Simulation summary

planar-constrained hexagonal h-GaN with 16.7% of the cations replaced by Be and 16.7% by Ge, fully relaxed Ga₃₂Be₈Ge₈N₄₈ supercell, one special quasi-random structure; r²SCAN (remark: not checked against measurements); lattice constant a 3.203 Å; lattice parameter c 4.846 Å
rock salt-type Al₀.₇₅Sc₀.₂₅N:Mg,Hf (2.08% Mg, 2.08% Hf, relative to all cations), fully relaxed Al₃₄Sc₁₂HfMgN₄₈ supercell, one special quasi-random structure; PBEsol (remark: not checked against measurements); lattice constant a 4.191 Å
wurtzite GaN co-doped with Ca (16.7% of cation sites) and Zr (16.7% of cation sites), (0001) growth plane, -2% biaxial strain, disorder represented by a single quasi-random Ga₃₂Ca₈Zr₈N₄₈ supercell; r²SCAN (remark: not checked against measurements); lattice constant a 3.296 Å; lattice parameter c 5.412 Å
zb-ZnO:Y with Y on 12.5% of cation sites and compensating cation vacancies on 6.25%, fully relaxed Zn₃₉Y₆O₄₈ supercell, one special quasi-random structure; PBEsol (remark: not checked against measurements); lattice constant a 4.587 Å
HfO₂:(Y,P) in the polar Pca2₁ phase, on 3.12% and 3.12% of cation sites respectively, fully relaxed Hf₃₀YPO₆₄ supercell, one special quasi-random structure; LDA (remark: not checked against measurements); lattice constant a 5.193 Å; lattice constant b 4.984 Å; lattice parameter c 5.018 Å
polar orthorhombic (Pca21) HfO2 with La on 6.25% of the cation sites and compensating vacancies on 1.56% of the O sites, (111) film at +3% biaxial strain, one quasi-random Hf30La2O63 cell; LDA (remark: not checked against measurements); lattice constant a 5.272 Å; lattice constant b 5.070 Å; lattice parameter c 5.088 Å
Hf₀.₅Zr₀.₅O₂:(Al,Mo) in the polar Pca2₁ phase, on 12.5% and 6.25% of cation sites respectively, fully relaxed Hf₁₃Zr₁₃Al₄Mo₂O₆₄ supercell, one special quasi-random structure; PBEsol (remark: not checked against measurements); lattice constant a 5.261 Å; lattice constant b 4.986 Å; lattice parameter c 5.023 Å
rock-salt MgO with 2 Ti for Mg and 4 Li for Mg in 16 formula units, lowest arrangement found, stress-free, space group C2/m, pseudocubic axes a ≤ b ≤ c; PBEsol (remark: not checked against measurements); a 4.179 Å; lattice parameter b 4.179 Å; c 4.196 Å; volume per f.u. 18.32 Å3; maximum deviation of the cell angles from 90° 0.1 °
perovskite BaTiO3 with 6 Ca for Ba and 6 Hf for Ti in 8 formula units, one quasi-random cell, stress-free, space group Cc, pseudocubic axes a ≤ b ≤ c; r2SCAN+rVV10 (remark: not checked against measurements); a 3.990 Å; lattice parameter b 3.990 Å; c 4.012 Å; volume per f.u. 63.87 Å3
layered h-ZnO (constrained flat) with 8.33 cat.% Li and charge-compensating oxygen vacancies (4.17% of O sites), fully relaxed Zn₄₄Li₄O₄₆ supercell, one special quasi-random structure; LDA (remark: not checked against measurements); lattice constant a 3.383 Å; lattice parameter c 4.352 Å
NaCl-type Al₀.₇₅Sc₀.₂₅N containing compensating cation vacancies on 2.08% of the cation sites and compensating N vacancies on 2.08% of the N sites, fully relaxed Al₃₅Sc₁₂N₄₇ supercell, one special quasi-random structure; PBEsol; lattice constant a 4.178 Å
HfO₂:Na (Pca2₁, 6.25% cation-site substitution, 4.69% of O sites vacant for charge balance), fully relaxed Hf₃₀Na₂O₆₁ supercell, one special quasi-random structure; PBEsol (remark: not checked against measurements); lattice constant a 5.201 Å; lattice constant b 5.035 Å; lattice parameter c 5.083 Å